Computed values

- ZnAg2GeTe4 (space group I-42m, tetragonal): BEEF-vdW formation energy -0.2 eV per atom
- WSnO5 (space group C2, monoclinic): GGA-PBEsol formation energy -1.9 eV per atom
- PtZnF6 (space group P-31c, trigonal): HSE formation energy -1.9 eV per atom
- MoSr2O5 (space group C2, monoclinic): HSE formation energy -2.6 eV per atom
- ordered Cs0.4Na0.6Br (space group C2/m, monoclinic): GGA-PBEsol formation energy -1.7 eV per atom
- BaSi4O9 (space group C2, monoclinic): r²SCAN formation energy -3.1 eV per atom
- Sr3Al2Sn4 (space group C2/m): optB86b-vdW (remark: doubtful: it includes the strain energy of another functional's geometry) formation energy -0.5 eV per atom
- TaZrI6 (space group P-31m, trigonal): PET-OMat-S (machine-learned potential) (remark: doubtful: it includes the strain energy of another functional's geometry) formation energy -0.8 eV per atom
- SnAu (space group P4/mmm, tetragonal): rVV10 formation energy 0.0 eV per atom [experiment: SnAu (hexagonal, P63/mmc): formation enthalpy -30.5 kJ/mol (298 K)]
- BeZn5Se2Te4 (space group P3m1): SCAN (remark: doubtful: it includes the strain energy of another functional's geometry) formation energy -0.5 eV per atom
- MoY6O12 (space group R-3, rhombohedral): GGA-PBEsol formation energy -3.4 eV per atom
- ordered BaN3Br0.5Cl0.5 (space group Pm, monoclinic): PET-MAD-S 1.6 (machine-learned potential) formation energy -1.1 eV per atom
- SnZn6Sc6Si2 (space group C2/m, monoclinic): SevenNet-l3i5 (machine-learned potential) formation energy -0.5 eV per atom
- SnBa4F10 (space group I4/m, tetragonal): PET-MAD-S 1.6 (machine-learned potential) formation energy -3.8 eV per atom
- AlWSe4 (space group Cmmm, orthorhombic): GGA-PBEsol formation energy -0.3 eV per atom
- ZrLaN2 (space group R-3m, rhombohedral): SevenNet-l3i5 (machine-learned potential) formation energy -1.5 eV per atom